compound  symmetry  system  theory  remark  result  lab value
NiY2La  Pnma, #62  -  DFT (r2SCAN)  -  magnetization M 0.24 μB/atom  -
InAs  P42/mnm  -  HSE06 with spin-orbit coupling where it matters, over all directions  -  electron effective mass 0.04 m_0  InAs (phase not stated): electron mass = 0.024 m_e (4.2 K)
(110)-oriented La2Te surface  I4/mmm, #139  -  DFT (PBEsol)  -  surface formation energy 0.84 J m⁻²  -
NbYCa2O6  P2_1/c, #14  -  MPB, on r2SCAN with the gap of HSE06  -  minimum wavelength for anomalous GVD in a waveguide 624 nm  -
Sn5Ba  P6/mmm, #191  -  DFT (r2SCAN)  -  incompressibility 39 GPa  -
SnSr2  Pnma, #62  -  DFT (r2SCAN)  -  magnetization M 0.00 μB/atom  -
TaBiO4  Pbcn, #60  -  r2SCAN+rVV10  -  ΔHf -2.44 eV per atom  -
NbZr2C3  P-3m1, #164  -  DFT (r2SCAN)  -  line resistivity at 8 nm linewidth and 300 K (square cross-section, r2SCAN) 50.3 μΩ-cm  -
(101)-oriented CdHgCa2S4 surface  I-42m, #121  -  r2SCAN+rVV10  may be polar  surface formation energy 1.00 J m⁻²  -
Mo4Nb5Ti2  I4/mmm, #139  -  DFT (r2SCAN)  -  plasma frequency anisotropy ωp,mid/ωp,max along the principal axes 1; solar absorptivity of a planar surface 33 %; visible light transmittance of a film 200 nm thick 0.00 %; plasmonic FOM (−Re ε/Im ε) at 555 nm 0.10; reflectance at 555 nm 58 %; absolute reflectance anisotropy between polarizations at 555 nm 1 points  -
FeSi-type AlPd  -  -  DFT (r2SCAN)  -  volume per atom 14.4 A^3/atom  -
Y6TeO12  R-3, #148  -  hybrid DFT (HSE06)  -  κph(300 K) along a from HSE06 Boltzmann transport calculations 5.38 W/m·K; b-axis lattice thermal conductivity at 300 K (HSE06, phonon BTE) 5.38 W/m·K; lattice thermal cond. κ_latt ∥ c (T = 300 K, HSE06, Boltzmann eq.) 6.87 W/m·K; cutoff MFP giving half of the total lattice thermal conductivity at 300 K by the BTE with the HSE06 hybrid functional 46.5 nm; HSE06-BTE average κ_lat at 300 K with no isotope scattering 5.89 W/m·K; 4ph share of the total scattering rate of heat-carrying phonons at 300 K (HSE06 phonon BTE) 7.2 %  -
Cu2GeSeS2  Imm2, #44  -  r2SCAN+rVV10  -  volume per atom 19.1 A^3/atom  -
Ga4CdAs4S  I-4, #82  -  r2SCAN+rVV10  -  theoretical density 5.21 g/cm^3; energy relative to competing phases 88 meV per atom; cohesive energy (E_coh) 3.30 eV per atom  -
(110)-oriented PtNdGe surface  I4_1md, #109  -  DFT (r2SCAN)  -  work function φ 3.83 eV  -
(2-1-11)-oriented Sc6O surface  P-31m, #162  -  DFT (r2SCAN)  -  surface formation energy 1.22 J m⁻²  -
RuY3O6  R-3, #148  -  DFT (r2SCAN)  -  ΔHf -3.14 eV per atom  -
Sr2NiUO6  P21/c  -  r2SCAN+U  -  modulus of rigidity 53 GPa; elastic modulus (E) 140 GPa  -
Sr3LiSbO6  R-3c, #167  -  r2SCAN+rVV10  -  magnetization M 0.00 μB/atom  -
chalcopyrite CdSiAs2  I-42d, #122  -  Boltzmann equation in r2SCAN+rVV10  -  Wigner coherence term as a fraction of the total lattice thermal conductivity at 300 K (r2SCAN, Boltzmann transport) 1.54 %; lattice thermal conductivity anisotropy ratio κ_max/κ_min at 300 K (BTE, r2SCAN) 1.13; 300 K lattice thermal conductivity (LTC) in the lowest-κ direction from r2SCAN Boltzmann transport calculations 6.83 W/m·K; mean relative phonon linewidth at 300 K (BTE, r2SCAN) 1.01 %; average κ_lat (r2SCAN+vdW, 300 K) 7.41 W/m·K  -
geikielite (TiMgO3)  -  -  a thermal average over PBEsol's bands (fitted to HSE06's, with spin-orbit coupling)  -  HSE06 hole conductivity mass m*_cond 3.902 m_0  -
Hf4SbN3  P6_3/mmc, #194  -  DFT (r2SCAN)  -  theoretical density 13.00 g/cm^3; energy relative to competing phases 154 meV per atom; cohesive energy (E_coh) 6.79 eV per atom; density of states at the Fermi level 0.34 per eV per atom  -
Al2GaP3  P3m1, #156  -  hybrid DFT (HSE06)  -  magnetization M 0.00 μB/atom  -
RbGeIO6  P312, #149  -  DFT (r2SCAN)  -  theoretical density 4.48 g/cm^3; energy relative to competing phases 19 meV per atom; cohesive energy (E_coh) 3.70 eV per atom  -
Al3CuCo  P3m1, #156  spin-orbit: if heavy  phonons alone in r2SCAN, at 300 K  -  phonon contribution to the electrical resistivity at 300 K 6.63 μΩ-cm; r2SCAN electron mean free path at 300 K, including any spin-orbit correction 25.4 nm  -
CaB2C6  Amm2  wavelength: 850, thickness: 800, diameter: 10, bias: 2.8, gap: HSE06, bands: hse06  HSE06, without spin-orbit coupling  -  computed band gap energy Eg of the photodiode material 0.94 eV  -
La3In5O12  Pm  (010) surface  DFT (r2SCAN)  -  surface formation energy 1.10 J m⁻²  -
Sn2HgMgP4  I-4, #82  -  DFT (r2SCAN)  -  theoretical density 4.83 g/cm^3; energy relative to competing phases 36 meV per atom; cohesive energy (E_coh) 2.99 eV per atom  -
(100)-oriented Hf4CN surface  I4_1md, #109  -  DFT (r2SCAN)  -  surface formation energy 2.42 J m⁻²  -
Fe4SrBaO8  P-31m, #162  -  r2SCAN+U  -  incompressibility 95 GPa  -
TaVSi4  P2  -  DFT (r2SCAN)  -  magnetization M 0.00 μB/atom  -
AlAgSiO4  R3c, #161  -  DFT (r2SCAN)  -  volume per atom 18.1 A^3/atom  -